DFT results

KNaS2O7 in P-1, No. 2 was studied in DFT-r2SCAN, where its B_0 equals 27 GPa.